First-principles data

Within HSE06 on r2SCAN+rVV10 geometries, tetragonal Hf₀.₅Zr₀.₅O₂ (P42/nmc) doped with nitrogen on 3.12% of the anion sites, charge-balanced by oxygen vacancies on 1.56% of the O sites (cell and ions relaxed to zero stress, single Hf₁₆Zr₁₆O₆₁N₂ SQS cell) (remark: not checked against measurements) is found to have a calculated Eg (counting any defect levels) of 5.2 eV.

Within HSE06 on r2SCAN+rVV10 geometries, the polar Pca2₁ phase of HfO₂ with 6.25 cat.% Ce (uniform switching with polar-spacer interchange, (111) film, ε_biax = -3%, one quasirandom Hf₃₀Ce₂O₆₄ cell) is found to have a calculated Eg (at the transition state) of 4.2 eV.

Within HSE06 on r2SCAN+rVV10 geometries, layered hexagonal AlN doped with 33.3 cat% Gd, held flat (epitaxial constraint: wurtzite-phase (0001), biaxial strain +2%, single quasirandom configuration, Al₃₂Gd₁₆N₄₈) (remark: this method missed its lab check; 4f levels left out) is found to have a calculated Eg (counting any defect levels) of 2.4 eV.

rutile TiO2 with 1 Ge for Ti in 8 formula units (stress-free, space group C2/m) was studied in HSE06 on r2SCAN+rVV10 geometries (remark: not checked against measurements), where its calculated Eg equals 3.5 eV.

ZrO₂ in the tetragonal P42/nmc structure with Ca replacing 3.12% of the cations, charge-balanced by vacancies on 1.56% of the O sites (epitaxially strained to the (111) plane of the polar phase at -3% biaxial strain, in its own lowest-energy orientation, single Zr₃₁CaO₆₃ SQS) was studied in HSE06 on r2SCAN+rVV10 geometries (remark: not checked against measurements; the tetragonal cell is distorted, and is tetragonal only on average), where its calculated Eg (counting any defect levels) equals 5.5 eV.

Within HSE06 on r2SCAN+rVV10 geometries, the polar Pca2₁ phase of ZrO₂ with 3.12 cat.% C (stress-free, single Zr₃₁CO₆₄ special quasirandom structure, collective polarization reversal through the Pbcm intermediate with oxygen crossing the cation planes) is found to have a calculated Eg (at the transition state) of 5.0 eV.

layered hexagonal (held flat) AlN with Sc on 50% of the cation sites (clamped to the wurtzite phase's (0001) plane at -3% biaxial strain, one quasi-random Al24Sc24N48 cell) was studied in DFT-r2SCAN (remark: the same calculation in HSE06 missed its lab check), where its calculated Eg (counting any defect levels) equals 1.4 eV.

layered hexagonal (held flat) ZnO with Cd on 25% of the cation sites (stress-free, one quasi-random Zn36Cd12O48 cell) was studied in HSE06 on r2SCAN+rVV10 geometries (remark: this method missed its lab check), where its calculated Eg (counting any defect levels) equals 2.1 eV.

Within HSE06 on r2SCAN+rVV10 geometries, wz-AlN:Zn,Ti with 8.33% Zn and 8.33% Ti as percentages of all cation sites (film orientation (0001), 0% biaxial strain, Al₄₀Zn₄Ti₄N₄₈ simulation cell, one quasi-random structure) (remark: this method missed its lab check) is found to have a calculated Eg (counting any defect levels) of 3.0 eV.

Within DFT-PBEsol, monoclinic (P21/c) ZrO2 with La on 6.25% of the cation sites and F on 3.12% of the anion sites (stress-free, one quasi-random Zr30La2O62F2 cell) (remark: not checked against measurements) is found to have a calculated Eg (counting any defect levels) of 3.7 eV.

P42/nmc tetragonal ZrO₂ containing 3.12% scandium and 3.12% vanadium on the metal sites (cell and ions relaxed to zero stress, single Zr₃₀ScVO₆₄ SQS cell) was studied in DFT-PBEsol (remark: not checked against measurements), where its calculated Eg (counting any defect levels) equals 2.6 eV.

antipolar orthorhombic ZrO₂ (space group Pbca) in which germanium substitutes for 12.5% of the cations by filling consecutive cation layers one at a time (layers normal to b of the polar phase) (Zr₂₈Ge₄O₆₄ cell at its equilibrium lattice parameters) was studied in DFT-PBEsol (remark: not checked against measurements), where its calculated Eg (counting any defect levels) equals 3.4 eV.